DFT results

Calculations on an O atom (bonded to 1 In and 2 Ga; 2.72 Å from the defect) at interstitial H (charge -1; as H on metal; nearest metals Ga at 1.5 Å, In at 2.5 Å, Ga at 2.6 Å, Ga at 3.1 Å and In at 3.4 Å) in In-Ga-O in the amorphous phase (In:Ga at. ratio 2:1) with DFT-r2SCAN (remark: such values missed their lab check; a learned potential made the glass; usually not the lowest form at this charge; includes a lasting rearrangement of the glass; the sign means little, as η is near 1) yield an electric quadrupole coupling constant C_Q of the O-17 nucleus of -4.19 MHz and an electric-field-gradient (EFG) asymmetry η of 0.92. Calculations on an O atom (bonded to 2 In and 1 Zn; 3.63 Å from the defect) at interstitial H (charge -1; as a hydroxyl; nearest metals Zn at 2.5 Å, Zn at 2.7 Å, In at 2.7 Å, In at 3.0 Å and In at 3.0 Å) in In-Zn-O in the amorphous phase (In:Zn at. ratio 2:1) with HSE06 on r2SCAN geometries (remark: such values missed their lab check; a learned potential made the glass; the structure isn't a minimum in HSE06; it may ionize in a larger cell; metals trap two of the electrons, and in HSE06 such forms are almost never as stable as charge +1; includes a lasting rearrangement of the glass) yield an electric quadrupole coupling constant C_Q of the O-17 nucleus of 5.10 MHz. With LAK on r2SCAN geometries, we obtain for an O atom (bonded to 3 Ga; 2.92 Å from the defect) (the lower in coupling of 2 such) at an O vacancy holding two H (charge +2; as one H on metal and a hydroxyl; the missing O was bonded to 3 Ga; nearest metals Ga at 1.8 Å, Ga at 1.9 Å, Ga at 2.3 Å, Ga at 3.0 Å and Ga at 3.7 Å) in amorphous Ga2O3 (remark: such values missed their lab check; a learned potential made the glass) an electric quadrupole coupling constant C_Q of the O-17 nucleus of 5.24 MHz. Calculations on an O atom (bonded to 2 Ga and 1 Zn; 2.73 Å from the defect) at interstitial H (charge +1; as a hydroxyl; nearest metals Ga at 2.4 Å, Zn at 2.5 Å, Zn at 2.6 Å, Ga at 2.8 Å and Ga at 3.1 Å) in amorphous Ga-Zn oxide (Ga:Zn = 2:1) with HSE06 on r2SCAN geometries (remark: such values missed their lab check; a learned potential made the glass) yield an electric quadrupole coupling constant C_Q of the O-17 nucleus of 4.98 MHz. With HSE06 on r2SCAN geometries, we obtain for an O atom (bonded to 1 In and 2 Ga; 3.69 Å from the defect) at interstitial H (charge -1; as a hydroxyl; nearest metals Ga at 2.4 Å, Ga at 2.5 Å, Ga at 2.7 Å, Ga at 2.8 Å and In at 3.2 Å) in In-Ga-O in the amorphous phase (In:Ga at. ratio 1:2) (remark: such values missed their lab check; a learned potential made the glass; it may ionize in a larger cell; metals trap two of the electrons, and in HSE06 such forms are almost never as stable as charge +1) an electric quadrupole coupling constant C_Q of the O-17 nucleus of 6.00 MHz. Calculations on an O atom (bonded to 2 In, 1 Ga and 1 Zn at 1.85 to 2.26 Å) in amorphous In-Ga-Zn oxide (In:Ga:Zn = 2:3:1) (defect-free, quenched sample 5) with HSE06 on r2SCAN geometries (remark: such values missed their lab check; a learned potential made the glass) yield an electric quadrupole coupling constant C_Q of the O-17 nucleus of 3.63 MHz. Calculations on an O atom (bonded to 1 In and 2 Ga; 3.51 Å from the defect) at interstitial H (charge +1; as a hydroxyl; nearest metals Ga at 2.3 Å, Ga at 2.6 Å, Ga at 2.8 Å, Ga at 2.8 Å and Ga at 2.8 Å) in In-Ga-O in the amorphous phase (In:Ga at. ratio 1:5) with LAK on r2SCAN geometries (remark: such values missed their lab check; a learned potential made the glass) yield an electric quadrupole coupling constant C_Q of the O-17 nucleus of 5.84 MHz. Calculations on an O atom (bonded to 2 In and 1 Zn; 3.33 Å from the defect) at an O vacancy holding two H (charge +2; as one H on metal and a hydroxyl; the missing O was bonded to 3 In and 1 Zn; nearest metals In at 2.1 Å, In at 2.1 Å, Zn at 2.5 Å, In at 2.6 Å and Zn at 3.2 Å) in amorphous oxide with a metal composition of In:Ga:Zn = 2:1:3 with LAK on r2SCAN geometries (remark: such values missed their lab check; a learned potential made the glass) yield an electric quadrupole coupling constant C_Q of the O-17 nucleus of 3.05 MHz. With LAK on r2SCAN geometries, we obtain for an O atom (bonded to 2 In and 1 Ga; 3.49 Å from the defect) at interstitial H (charge +1; as a hydroxyl; nearest metals Ga at 2.5 Å, In at 2.6 Å, In at 2.7 Å, In at 2.8 Å and In at 2.8 Å) in amorphous oxide with a metal composition of In:Ga:Zn = 3:2:1 (remark: such values missed their lab check; a learned potential made the glass) an electric quadrupole coupling constant C_Q of the O-17 nucleus of 4.41 MHz. With LAK on r2SCAN geometries, we obtain for an O atom (bonded to 1 Ga and 2 Zn; 2.65 Å from the defect) at an O vacancy holding one H (charge +1; as H on metal; the missing O was bonded to 1 Ga and 3 Zn; nearest metals Zn at 1.7 Å, Zn at 2.1 Å, Zn at 2.2 Å, Ga at 3.0 Å and Zn at 3.4 Å) in Ga-Zn-O in the amorphous phase (Ga:Zn at. ratio 1:5) (remark: such values missed their lab check; a learned potential made the glass) an electric quadrupole coupling constant C_Q of the O-17 nucleus of 4.16 MHz. With LAK on r2SCAN geometries, we obtain for an O atom (bonded to 2 Ga and 1 Zn; 2.77 Å from the defect) at an O vacancy holding two H (charge 0; as two H on metals; the missing O was bonded to 4 In; nearest metals In at 2.1 Å, In at 2.2 Å, In at 2.4 Å, In at 2.6 Å and In at 3.8 Å) in amorphous oxide with a metal composition of In:Ga:Zn = 3:1:1 (remark: such values missed their lab check; a learned potential made the glass; the structure isn't a minimum in HSE06) an electric quadrupole coupling constant C_Q of the O-17 nucleus of 3.66 MHz. Calculations on an O atom (bonded to 2 In and 1 Ga at 1.86 to 2.11 Å) in In-Ga-O in the amorphous phase (In:Ga at. ratio 1:1) (defect-free, quenched sample 8) with HSE06 on r2SCAN geometries (remark: such values missed their lab check; a learned potential made the glass) yield an electric quadrupole coupling constant C_Q of the O-17 nucleus of 5.04 MHz.